Calculated properties

- TaNiGe [P4/nmm]: SevenNet-0 (machine-learned potential) formation energy -0.46 eV per atom
- TaMoNiAl [F-43m]: DFT (PBEsol) electronic density of states near the Fermi level (within about 0.2 eV) 0.499 states/eV per atom, mean magnitude of the group velocity on the Fermi surface 2.408 10⁵ m/s, Voigt–Reuss–Hill shear modulus 71.85 GPa, Hill-averaged Young's modulus 192.4 GPa, C11 289.8 GPa, C12 153.9 GPa
- HfRuGe [Pnma]: HSE06 hybrid DFT (remark: doubtful: it includes the strain energy of another functional's geometry) formation energy -0.88 eV per atom
- Ti3Se5 [C2/c], +2.4% uniaxial strain along [010]: r2SCAN meta-GGA a-axis length 12.17 Å, lattice constant b 6.386 Å, c-axis lattice parameter 9.386 Å, mass density 5.281 g/cm³, mean NN distance 2.529 Å, minimum distance from Se to its nearest neighbors 2.509 Å
- Ag5Al2 [I4/mmm], at p = 2.5 GPa: optB88-vdW average volume per atom 16.5 Å^3/atom
- RePd6Au2 [C2/m]: AM05 electronic density of states near the Fermi level (within about 0.2 eV) 1.128 states/eV per atom
- LaSb2 [Cmmm], lattice fixed to that of LaBi2: DFT (PBEsol) electronic density of states near the Fermi level (within about 0.2 eV) 0.475 states/eV per atom
- LaZn3Al [I4mm], at 2 GPa: OFR2 electronic density of states near the Fermi level (within about 0.2 eV) 0.422 states/eV per atom
- Hf4TiTa [Amm2]: PBEsol+DMFT maximum PM-phase persistent d-shell moment 0.362 μ_B, largest instantaneous d-shell magnetic moment 1.672 μ_B, quasiparticle mass renormalization 1.076
- Ba2Ni3P3 [Immm]: MACE-MPA-0 (machine-learned potential) Voigt–Reuss–Hill shear modulus 27.38 GPa, Hill-averaged Young's modulus 70.80 GPa, Hill-averaged Poisson ratio 0.293, longitudinal sound velocity vl (polycrystalline) 4.159 km/s, vt (polycrystal) 2.251 km/s, Debye temperature from elastic wave velocities 271.6 K
- Ba2SiTeSe3 [P21/m]: OFR2 (remark: doubtful: it includes the strain energy of another functional's geometry) formation energy -1.49 eV per atom
- Zr5Zn2Al [I4/mmm]: HSE06 hybrid DFT bulk modulus B0 101 GPa
- TiTa2SnC4 [R3m]: MS-B86bl (remark: doubtful: it includes the strain energy of another functional's geometry) formation energy -0.13 eV per atom
- Pt2Ni2CuRu3 [I4mm]: HSE06 hybrid DFT formation energy 0.22 eV per atom
- ordered Sn0.5Ge0.5Bi2Te4 [Cm], ε_[010] = +1.5%, uniaxial: r2SCAN+D3(BJ) average volume per atom 33.6 Å^3/atom
- ScTiNi [Pnma]: DFT-LDA electronic density of states near the Fermi level (within about 0.4 eV) 0.845 states/eV per atom
- ordered Cs0.25Rb0.75GdS2 [R-3m]: HSE06 hybrid DFT (remark: without LO-TO splitting) ω_max(Γ) 276 cm^-1
- C9H5N [P-1], (001)-plane biaxial strain: +1.5%, cell clamped out of plane: HLE16 (remark: doubtful) harmonic mean of the directional hole effective masses 4.973 m₀
- Ca2Ag2Ni7Au [Pm]: r2SCAN+rVV10 calculated energy gap 0.00 eV
- Y3SbO6 [R-3]: DFT (PBEsol) lowest zone-centre optic mode frequency (negative when imaginary) -126.3 cm^-1, ⟨ε∞⟩ 5.008, direction-averaged n(0) 2.238, birefringence (ne − no) -0.051
- Sr2BiSbO4BrCl [Pm], at 4 GPa: r2SCAN meta-GGA average electron effective mass 0.77 m₀
- Cr7Ga [I4/mmm]: r2SCAN meta-GGA (remark: doubtful) electronic density of states near the Fermi level (within about 0.2 eV) 0.064 states/eV per atom, spin polarization near EF -62.16 %, Voigt–Reuss–Hill shear modulus 118.5 GPa, Hill-averaged Young's modulus 264.2 GPa, C11 274.4 GPa, C12 30.28 GPa
- Pt5Zn [P4/mmm]: HSEsol average volume per atom 14.5 Å^3/atom
- BAl3PSb3 [R3m]: v2-sregTM electronic density of states near the Fermi level (within about 0.2 eV) 0.086 states/eV per atom
- C7H6P2 [P21]: r2SCAN+D3(BJ) average volume per atom 11.7 Å^3/atom
- ordered Ga0.4Al0.6N [Imm2]: DFT (PBEsol) average volume per atom 10.8 Å^3/atom
- ordered SrAgP0.5Sb0.5 [P-6m2], at p = 1 GPa: HSE12 (remark: doubtful) calculated energy gap 0.52 eV
- Ca5Tl4Sn [P4/mmm]: r2SCAN meta-GGA (remark: doubtful: the k-mesh, or the interpolation on it, may be too coarse) a-axis length 3.868 Å, c-axis lattice parameter 19.14 Å
- Li8Ge [I4/mmm]: r2SCAN meta-GGA (remark: doubtful) average volume per atom 17.6 Å^3/atom
- C2H5N3O3 [Cc], at p = 1 GPa: HISS average electron effective mass 1.91 m₀
- Mg4RuAu3 [P4/mmm]: PET-OMat-S (machine-learned potential) formation energy -0.40 eV per atom
- Nb5MoCu4 [P4/mmm]: r2SCAN meta-GGA mass density 8.835 g/cm³, mean NN distance 2.706 Å, a-axis length 3.302 Å, c-axis lattice parameter 14.04 Å, average nearest-neighbor distance at the 14-coordinate Cu site 2.891 Å